Simulation summary

Si dangling bond (backed by two Si and one O) with P in place of the Si near the interface of SiO2 on Si0.75Ge0.25(001) strained to Si, located in Si$_{0.75}$Ge$_{0.25}$, interface 2 at a distance of 0.8 Å by HSE06 (remark: one site in one model; not checked against measurements) → passivation reaction energy (negative if exothermic) exchanging atoms with black P and Si (Fermi level at mid-gap of Si0.75Ge0.25) -0.27 eV